Computed values

1. Zn$_{2}$LaBaSi$_{2}$ [P$\bar{3}$m1, trigonal]: HSE06 hybrid DFT calculated band-gap energy 0.00 eV